Simulation summary

CrN₂Nb (P4/mmm, tetragonal), uniaxial strain ∥ [100]: +3%, transverse dimensions constant by PET-OMat-S (machine-learned potential) → strain-induced change in total energy 9.540 meV per atom, tension-positive uniaxial stress 9.248 GPa
BaPbS₂ (R-3m, rhombohedral), -2% uniaxial strain parallel to [11-20] by DFT-PBEsol → strain-induced change in total energy 2.005 meV per atom, tension-positive uniaxial stress -1.084 GPa
CaCl2-type Br₂Ca, (100) in-plane biaxial strain of -1.2% by MACE-MPA-0 (machine-learned potential) (remark: doubtful) → strain-induced change in total energy 0.786 meV per atom, mean in-plane stress (negative in compression) -0.268 GPa
ordered Mg₀.₅Zn₀.₅O (P3m1, trigonal), (11-20) in-plane biaxial strain of +1% by MACE-MPA-0 (machine-learned potential) → strain-induced change in total energy 1.358 meV per atom, mean in-plane stress (negative in compression) 1.785 GPa
Mg2AsCl (R3m), +1.5% biaxial strain in the (0001) plane by PET-OMat-S+D3(BJ) (machine-learned potential) → strain-induced change in total energy 3.335 meV per atom, mean in-plane stress (negative in compression) 1.387 GPa
rock-salt PbTe (Fm-3m, cubic), (001) in-plane biaxial strain of -0.5% by PET-OMat-S (machine-learned potential) → strain-induced change in total energy 0.541 meV per atom, mean in-plane stress (negative in compression) -0.496 GPa
CNTaZr (P4/mmm, tetragonal), -0.8% uniaxial strain parallel to [001] by SevenNet-l3i5 (machine-learned potential) → strain-induced change in total energy 1.090 meV per atom, tension-positive uniaxial stress -3.764 GPa
In5Ga3O12 (P1), +2% biaxial strain in the (001) plane by PET-OMAD-S (machine-learned potential) → strain-induced change in total energy 6.900 meV per atom, mean in-plane stress (negative in compression) 4.877 GPa